DFT results

Compound	System	Functional	Result
zinc blende AlN with Be on 25% of the cation sites and Zr on 25% of the cation sites	stress-free, one quasi-random Al24Be12Zr12N48 cell	r2SCAN+rVV10	mean Bader charge of Al 2.48 e; mean Bader charge of Zr 2.26 e; mean Bader charge of Be 1.73 e; mean Bader charge of N -2.24 e
zinc blende Al0.67Sc0.33N with Zn on 4.17% of the cation sites and Hf on 4.17% of the cation sites	stress-free, one quasi-random Al28Sc16Hf2Zn2N48 cell	r2SCAN+rVV10	mean Bader charge of Al 2.48 e; mean Bader charge of Sc 1.86 e; mean Bader charge of Zn 1.05 e; mean Bader charge of Hf 2.29 e; mean Bader charge of N -2.21 e